Simulation summary

## MgSb2Te4 in R-3m, temperature: 300
Boltzmann equation in r²SCAN+rVV10 results
lowest principal lattice thermal conductivity at room temperature from the phonon Boltzmann equation with r2SCAN force constants: 0.69 W/mK
κph anisotropy ratio (max/min, 300 K, r2SCAN-BTE): 2.94
r2SCAN BTE mode-averaged phonon linewidth normalized by frequency at room temperature: 3.77 %
off-diagonal share of the lattice thermal conductivity at room temperature from r2SCAN Boltzmann transport: 10.04 %

## Hf2Ti3GeO12 in P-1, temperature: 300
Boltzmann equation in r²SCAN results
lowest principal lattice thermal conductivity at room temperature from the phonon Boltzmann equation with r2SCAN force constants: 2.27 W/mK
κph anisotropy ratio (max/min, 300 K, r2SCAN-BTE): 1.59
mean fractional phonon linewidth ⟨Γ/ω⟩ at room temperature from r²SCAN: 2.5 %
off-diagonal share of the lattice thermal conductivity at room temperature from r2SCAN Boltzmann transport: 28.00 %